Simulation summary

1. MgGaAlF6 [P312]: r²SCAN electron effective mass 1.10 m_0
2. Cs3BrCl2 [P-3m1]: r2SCAN+rVV10 electron effective mass 0.41 m_0
3. Na2UNp2S6 [C2/m]: r2SCAN+rVV10 electron effective mass 1.60 m_0
4. In2SnSe3 [P2_1/m]: r2SCAN+rVV10 electron effective mass 0.46 m_0
5. K2Ca2BiSb [P4mm]: r2SCAN+rVV10 electron effective mass 0.34 m_0
6. Zn3(BO3)(PO4) [Cm]: r²SCAN electron effective mass 0.45 m_0
7. EuAl4S7 [Pmn2_1]: r²SCAN electron effective mass 0.62 m_0
8. Na3NdTm2Te6 [C2/m]: r2SCAN+rVV10 electron effective mass 0.46 m_0
9. C2H14N2Nd2O16S4 [P2_1/c]: r2SCAN+rVV10 electron effective mass 2.50 m_0
10. C5NCl5 [Pc]: r2SCAN+rVV10 electron effective mass 2.50 m_0
11. SrZnOS [Cmc21]: r²SCAN electron effective mass 0.30 m_0
12. NpNF [Pmmn]: r²SCAN electron effective mass 14.00 m_0
13. Rb3Al2As3 [P2_1/m]: r2SCAN+rVV10 electron effective mass 0.34 m_0
14. Li2AgIrF8 [Cmmm]: r²SCAN electron effective mass 3.80 m_0
15. Cs4BrClF2 [P2/m]: r2SCAN+rVV10 electron effective mass 0.42 m_0
16. TbTmMgS4 [Imma]: r²SCAN electron effective mass 0.47 m_0
17. C12H11Br4NO2 [P2_1]: r2SCAN+rVV10 electron effective mass 2.80 m_0
18. CuInHfTe2S [Cmcm]: r²SCAN electron effective mass 0.27 m_0
19. BiTiBO5 [C2/c]: r²SCAN electron effective mass 2.20 m_0
20. Pb2GeF8 [C2/m]: r²SCAN electron effective mass 0.88 m_0
21. NiMn3Cr8S16 [R3m]: r²SCAN electron effective mass 5.50 m_0
22. Cs2AuHCl6 [I4/mmm]: r2SCAN+rVV10 electron effective mass 1.90 m_0
23. Mg5TeSe4 [P3m1]: r2SCAN+rVV10 electron effective mass 0.26 m_0
24. SnNbF6 [C2/m]: r²SCAN electron effective mass 4.60 m_0